Q: What does PBE+D3(BJ) give for a neutral gallium vacancy in zinc blende GaAs (space group F-43m) (in the arsenic-rich limit, using a cell of 54 atoms) (remark: doubtful: it includes the strain energy of another functional's geometry)?
A: The formation enthalpy is 2.43 eV.

Task: estimate the GGA-PBE result for a neutral Ga interstitial in Ga2S2Te (space group I41md) (30-atom cell, from the pure elements) (remark: doubtful: it includes the strain energy of another functional's geometry).
Answer: formation enthalpy 2.08 eV

Task: estimate the DFT-LDA result for a neutral S vacancy (site 3 of 5) in Cd3Zn3S5Se (space group P3m1) (36-atom cell, from the pure elements) (remark: doubtful: it includes the strain energy of another functional's geometry).
Answer: formation enthalpy 4.26 eV

Q: What does GGA-PBE give for a neutral Cu interstitial in rock-salt PbTe (space group Fm-3m) (32-atom cell, Te-rich) (remark: doubtful: it includes the strain energy of another functional's geometry)?
A: The formation enthalpy is 1.01 eV.